Calculated properties

Task: estimate the PBEsol result for YCuS2 (P3m1, trigonal).
Answer: average phonon linewidth-to-frequency ratio at 300 K from the Boltzmann transport equation with PBEsol 2.3 %, smallest eigenvalue of the κ_lat tensor at T = 300 K (PBEsol) 4.62 W m⁻¹ K⁻¹, κ_L,max/κ_L,min (PBEsol, 300 K) 1.2, phonon thermal conductivity κ_ph in the best heat-conducting direction at 300 K (Boltzmann transport, PBEsol functional) 5.49 W m⁻¹ K⁻¹, mean free path at which the normalised cumulative κ_ph reaches 0.5 at 300 K in PBEsol BTE calculations 62.6 nm and average lattice thermal conductivity of the isotopically pure crystal at 300 K (BTE, PBEsol) 5.22 W m⁻¹ K⁻¹